Calculated properties

At the optB86b-vdW level, Sc3S2 (space group R-3m) shows an electronic density of states near the Fermi level (within about 0.2 eV) of 0.961 states/eV per atom.